Calculated properties

Formula, Space group, Case, Functional, Remark, Result
Al2 As1 In2 P1 Sb2, Fmm2, uniaxial strain ∥ [100]: +1%, PBEsol, -, lowest optical phonon at the zone centre (negative if imaginary) 57.24 cm⁻¹
Al1 Ni1 P1, F-43m, -, BLYP, -, density of states within about 0.2 eV of the Fermi level 0.214 states/eV per atom; mean Fermi velocity 5.100 10⁵ m/s
PtRhB2, I-4m2, at 1.5 GPa, r²SCAN+D3(BJ)+SOC, -, density of states within about 0.2 eV of the Fermi level 0.458 states/eV per atom; mean Fermi velocity 4.858 10⁵ m/s
Ge7 Si3, R3m, "(11-20) in-plane biaxial strain of +2.4%, no out-of-plane cell relaxation", HSEsol, -, "calculated smallest direct gap 1.023 eV; energy relative to the unstrained cell 15.74 meV/atom; mean in-plane stress, positive in tension 4.634 GPa"
Ba4 Zn1, I4/m, -, BEEF-vdW, -, energy of formation -0.10 eV per atom
W5TiAl2, P-4m2, -, WC, -, density of states within about 0.2 eV of the Fermi level 0.483 states/eV per atom
Mg1 S3 Zn2, P3m1, under biaxial strain of -0.5% in the (0001) plane, DD-r²SCANH, -, calculated smallest direct gap 4.194 eV
In1 Ta2, I4/mmm, -, r2SCAN, without LO-TO splitting, top optical phonon 185 cm⁻¹
Cl3 In1 K1, R3, under biaxial strain of +1% in the (0001) plane, GLLB-SC, -, calculated band gap 3.51 eV
Pt3 S5 Te1, Cm, -, vdW-DF-C09, -, volume 19.1 Å³ per atom
N2 Nb1 Ta1, P31m, -, PBEsol, doubtful, density of states within about 0.4 eV of the Fermi level 0.123 states/eV per atom
Al3 Cu1 Ga1 In1 Se8, R3m, -, r²SCAN+D3(BJ), doubtful: it includes the strain energy of another functional's geometry, energy of formation -0.78 eV per atom
Al1 Ca1 Cl4 F2 In1, C2, -, r2SCAN, -, calculated band gap 4.74 eV
Ag2 Cu1 Ru1, I-4m2, -, WC, -, net moment 0.40 μB per atom
S3 Se1 Te2 Zn6, P3m1, -, r2SCAN, -, mean electron mass 0.16 electron masses
Al2 Pt1 Ru2 Ti1, Cmmm, -, PBEsol, without LO-TO splitting, top optical phonon 350 cm⁻¹